{"formula": "Al₄SbAs₃", "sg": "No. 215", "xc": "diffusion Monte Carlo on cohesion (with LDA's fixed nodes, against r2SCAN+rVV10)", "DMC correction to the cohesive energy [eV per atom]": -0.19}
{"formula": "Ba₂P₂O₇", "sg": "No. 62", "xc": "diffusion Monte Carlo on cohesion (with LDA's fixed nodes, against r2SCAN)", "DMC correction to the cohesive energy [eV per atom]": -0.10}
{"formula": "Mg₃NF₃", "sg": "No. 221", "xc": "diffusion Monte Carlo on cohesion (with LDA's fixed nodes, against r2SCAN)", "DMC correction to the cohesive energy [eV per atom]": -0.06}
{"formula": "YI2Cl", "sg": "C2/m", "xc": "diffusion Monte Carlo on cohesion (with LDA's fixed nodes, against r2SCAN+rVV10)", "DMC correction to the cohesive energy [eV per atom]": -0.03}
{"formula": "BaMgF4", "sg": "C2/c", "xc": "diffusion Monte Carlo on cohesion (with LDA's fixed nodes, against r2SCAN)", "DMC correction to the cohesive energy [eV per atom]": -0.07}
{"formula": "YZrF₇", "sg": "No. 4", "xc": "diffusion Monte Carlo on cohesion (with LDA's fixed nodes, against r2SCAN)", "DMC correction to the cohesive energy [eV per atom]": 0.12}
{"formula": "Y₂S₃", "sg": "No. 167", "xc": "diffusion Monte Carlo on cohesion (with LDA's fixed nodes, against r2SCAN)", "DMC correction to the cohesive energy [eV per atom]": 0.10}
{"formula": "Sr₃P₁₄", "sg": "No. 14", "xc": "diffusion Monte Carlo on cohesion (with LDA's fixed nodes, against r2SCAN)", "DMC correction to the cohesive energy [eV per atom]": -0.09}
{"formula": "KSbTeO₆", "sg": "No. 163", "xc": "diffusion Monte Carlo on cohesion (with LDA's fixed nodes, against r2SCAN)", "DMC correction to the cohesive energy [eV per atom]": -0.12}
{"formula": "MgBeSi₂As₄", "sg": "No. 82", "xc": "diffusion Monte Carlo on cohesion (with LDA's fixed nodes, against r2SCAN)", "DMC correction to the cohesive energy [eV per atom]": -0.06}
{"formula": "Ca₃BN₃", "sg": "No. 123", "xc": "diffusion Monte Carlo on cohesion (with LDA's fixed nodes, against r2SCAN)", "DMC correction to the cohesive energy [eV per atom]": -0.17}
{"formula": "rock-salt SrS", "sg": "No. 225", "xc": "diffusion Monte Carlo on cohesion (with LDA's fixed nodes, against r2SCAN)", "DMC correction to the cohesive energy [eV per atom]": -0.06}